When the (100) surface of CaRhSb2 (P4/nmm) (8.6 Å film) is calculated with vdW-DF3-opt1, the electron work function is 4.1 eV.
When Y2Ag2SeSTe2 (Cm) is calculated with r2SCAN+D3(BJ), the ΔE_mix vs. R-3m YAgSeTe and R-3m YAgSTe is 8.795 meV atom⁻¹.
We ran r2SCAN+SOC on a cadmium-on-indium substitution (Cd_In) (site 4 of 4) in Ca2LaIn9 (P4/mmm) (1 out of 18) (remark: doubtful: it includes the strain energy of another functional's geometry) and found that its ΔE_sub is 0.2 eV.
We ran GGA-PBEsol on the (001) facet of SmRhO3 (Pnma) (film thickness 8.0 Å) and found that its nearest-neighbor distance averaged over all atoms is 2.056 Å, its film thickness (nucleus to nucleus) is 6.985 Å and its shortest nearest-neighbor distance is 1.970 Å.
We ran GGA-PBEsol on a calcium-on-sodium substitution (Ca_Na) (6-fold site) in Fr2Na3I5 (C2/m) (1 out of 9) (remark: doubtful) and found that its ΔE_sub is 0.6 eV.
When Y3ScAl4 (Im-3m) is calculated with HSE, the V/N is 22 Å³ per atom.
We ran GGA-PBEsol on V substituting for Sn in Ag2SnSe3 (Cm) (1 in 6) (remark: doubtful: the moment doesn't fit the electron count, so bands are partly filled on this k-mesh) and found that its total magnetization of the cell is 0.750 μB and its highest spin moment of any atom is 0.732 μB.
We ran MACE-MPA-0 (machine-learned potential) on Tl4ZrTe4 (C2/m) (remark: doubtful: it relaxed to a cell whose proportions differ from the given one's by over 8%) and found that its K0 is 13 GPa.
We ran r²SCAN on TaNbCo2P2 (Pmn21) and found that its mean separation ⟨d⟩ between niobium and its 13 closest neighbors is 2.740 Å.
When the (110) facet of Ag8In3 (C2/m) (film thickness 11.2 Å) is calculated with r²SCAN, the surface energy γ is 0.9 J m-2.
We ran r2SCAN+SOC on the (0001) facet of Rh2Pd (P-3m1) (film thickness 13.2 Å) and found that its electron work function is 5.3 eV.
When the (11-20) facet of Sc3S2 (R-3m) (film thickness 3.6 Å) is calculated with r²SCAN, the nearest-neighbor distance averaged over all atoms is 2.503 Å, the film thickness (nucleus to nucleus) is 2.112 Å and the shortest nearest-neighbor distance is 2.485 Å.
When the (110) surface of CuAuSn (F-43m) (6.4 Å film) is calculated with GGA-PBEsol, the surface energy γ is 0.9 J m-2.
We ran HISS+SOC on LaCoN3 (P-1) and found that its calculated band gap is 1.9 eV.
We ran Stillinger-Weber (force field) on Zn4SSe3 (Cm) and found that its V/N is 22 Å³ per atom.
When ScPtAgZn (F-43m) is calculated with r2SCAN+rVV10+SOC, the V/N is 16 Å³ per atom.